Computed values

[r2SCAN meta-GGA] monoclinic Ti4Ta2In3C3 (space group C2/c): 3d-projected local density of states at the Fermi level per eV per titanium atom = 0.79, 5d-projected local density of states at the Fermi level per eV per tantalum atom = 0.62, 5s-projected local density of states at the Fermi level per eV per indium atom = 0.013, 5p-projected local density of states at the Fermi level per eV per indium atom = 0.11, 2p-projected local density of states at the Fermi level per eV per carbon atom = 0.028
[r2SCAN meta-GGA] hexagonal VNiAs (space group P-62m): 3d-projected local density of states at the Fermi level per eV per vanadium atom = 1.49, 3d-projected local density of states at the Fermi level per eV per nickel atom = 0.60, 4s-projected local density of states at the Fermi level per eV per arsenic atom = 0.023, 4p-projected local density of states at the Fermi level per eV per arsenic atom = 0.22
[r2SCAN meta-GGA] tetragonal Mn7PtN2 (space group P4/mmm): 3d-projected local density of states at the Fermi level per eV per manganese atom = 0.53, 5d-projected local density of states at the Fermi level per eV per platinum atom = 0.33, 2p-projected local density of states at the Fermi level per eV per nitrogen atom = 0.061
[r2SCAN meta-GGA] rhombohedral MgGa12Al6 (space group R-3): 4s-projected local density of states at the Fermi level per eV per gallium atom = 0.12, 4p-projected local density of states at the Fermi level per eV per gallium atom = 0.26, 3p-projected local density of states at the Fermi level per eV per aluminum atom = 0.22
[r2SCAN meta-GGA] tetragonal CaZrPt (space group P4/nmm): 3d-projected local density of states at the Fermi level per eV per calcium atom = 0.48, 4d-projected local density of states at the Fermi level per eV per zirconium atom = 0.92, 5d-projected local density of states at the Fermi level per eV per platinum atom = 0.12
[r2SCAN+rVV10] rhombohedral La8GeAs3Te4 (space group R-3m): 5s-projected local density of states at the Fermi level per eV per tellurium atom = 0.002, 5p-projected local density of states at the Fermi level per eV per tellurium atom = 0.070
[r2SCAN meta-GGA] monoclinic Sr3Ag7Sb4 (space group C2/m): 4d-projected local density of states at the Fermi level per eV per strontium atom = 0.14, 4d-projected local density of states at the Fermi level per eV per silver atom = 0.023, 5s-projected local density of states at the Fermi level per eV per antimony atom = 0.008, 5p-projected local density of states at the Fermi level per eV per antimony atom = 0.18
[r2SCAN meta-GGA] BaSr2Ag2 (space group P21/m): 5d-projected local density of states at the Fermi level per eV per barium atom = 0.89, 4d-projected local density of states at the Fermi level per eV per strontium atom = 0.75, 4d-projected local density of states at the Fermi level per eV per silver atom = 0.022
[r2SCAN meta-GGA] Ta10Ga6N (space group P-31m): 5d-projected local density of states at the Fermi level per eV per tantalum atom = 0.47, 4s-projected local density of states at the Fermi level per eV per gallium atom = 0.006, 4p-projected local density of states at the Fermi level per eV per gallium atom = 0.063, 2p-projected local density of states at the Fermi level per eV per nitrogen atom = 0.015
[r2SCAN meta-GGA] Sr2Mg3Ag2 (space group C2/m): 4d-projected local density of states at the Fermi level per eV per strontium atom = 0.71, 4d-projected local density of states at the Fermi level per eV per silver atom = 0.025
[r2SCAN meta-GGA] ScMg3Ir8 (space group P3m1): 3d-projected local density of states at the Fermi level per eV per scandium atom = 0.28, 5d-projected local density of states at the Fermi level per eV per iridium atom = 0.70
[r2SCAN meta-GGA] tetragonal MoPt9Zn2 (space group P4/mmm): 4d-projected local density of states at the Fermi level per eV per molybdenum atom = 1.08, 5d-projected local density of states at the Fermi level per eV per platinum atom = 0.73, 3d-projected local density of states at the Fermi level per eV per zinc atom = 0.008
[r2SCAN meta-GGA] tetragonal Mn2FeAl (space group P4mm): 3d-projected local density of states at the Fermi level per eV per manganese atom = 0.53, 3d-projected local density of states at the Fermi level per eV per iron atom = 0.38, 3p-projected local density of states at the Fermi level per eV per aluminum atom = 0.11
[r2SCAN meta-GGA] orthorhombic Sr2AuO3 (space group Immm): 4d-projected local density of states at the Fermi level per eV per strontium atom = 0.006, 5d-projected local density of states at the Fermi level per eV per gold atom = 0.18, 2p-projected local density of states at the Fermi level per eV per oxygen atom = 0.067
[r2SCAN meta-GGA] monoclinic Li3AgHg (space group C2/c): 4d-projected local density of states at the Fermi level per eV per silver atom = 0.027, 5d-projected local density of states at the Fermi level per eV per mercury atom = 0.010
[r2SCAN+rVV10] rhombohedral InSnSe2 (space group R-3m): 5s-projected local density of states at the Fermi level per eV per indium atom = 0.57, 5p-projected local density of states at the Fermi level per eV per indium atom = 0.091, 5s-projected local density of states at the Fermi level per eV per tin atom = 0.083, 5p-projected local density of states at the Fermi level per eV per tin atom = 0.35, 4p-projected local density of states at the Fermi level per eV per selenium atom = 0.31
[r2SCAN meta-GGA] hexagonal ThMgHg (space group P-62m): 6d-projected local density of states at the Fermi level per eV per thorium atom = 0.35, 5f-projected local density of states at the Fermi level per eV per thorium atom = 0.12, 5d-projected local density of states at the Fermi level per eV per mercury atom = 0.012
[r2SCAN meta-GGA] orthorhombic Sc7Rh2S2 (space group Imm2): 3d-projected local density of states at the Fermi level per eV per scandium atom = 0.80, 4d-projected local density of states at the Fermi level per eV per rhodium atom = 0.18, 3p-projected local density of states at the Fermi level per eV per sulfur atom = 0.026
[r2SCAN meta-GGA] orthorhombic MnPt2Ga2 (space group Pmmn): 3d-projected local density of states at the Fermi level per eV per manganese atom = 0.27, 5d-projected local density of states at the Fermi level per eV per platinum atom = 0.22, 4s-projected local density of states at the Fermi level per eV per gallium atom = 0.066, 4p-projected local density of states at the Fermi level per eV per gallium atom = 0.32
[r2SCAN meta-GGA] orthorhombic YCuZn3 (space group Cmcm): 4d-projected local density of states at the Fermi level per eV per yttrium atom = 1.12, 3d-projected local density of states at the Fermi level per eV per copper atom = 0.099, 3d-projected local density of states at the Fermi level per eV per zinc atom = 0.010
[r2SCAN meta-GGA] YFe4As2 (space group P42/mnm): 4d-projected local density of states at the Fermi level per eV per yttrium atom = 0.30, 3d-projected local density of states at the Fermi level per eV per iron atom = 0.57, 4s-projected local density of states at the Fermi level per eV per arsenic atom = 0.014, 4p-projected local density of states at the Fermi level per eV per arsenic atom = 0.11
[r2SCAN meta-GGA] MnAl3 (space group I4/mmm): 3d-projected local density of states at the Fermi level per eV per manganese atom = 0.68, 3p-projected local density of states at the Fermi level per eV per aluminum atom = 0.17
[r2SCAN meta-GGA] hexagonal CaYGa (space group P63/mmc): 3d-projected local density of states at the Fermi level per eV per calcium atom = 0.10, 4d-projected local density of states at the Fermi level per eV per yttrium atom = 0.15, 4s-projected local density of states at the Fermi level per eV per gallium atom = 0.002, 4p-projected local density of states at the Fermi level per eV per gallium atom = 0.083
[r2SCAN meta-GGA] YNiSn2 (space group Pnma): 4d-projected local density of states at the Fermi level per eV per yttrium atom = 0.42, 3d-projected local density of states at the Fermi level per eV per nickel atom = 0.32, 5s-projected local density of states at the Fermi level per eV per tin atom = 0.031, 5p-projected local density of states at the Fermi level per eV per tin atom = 0.23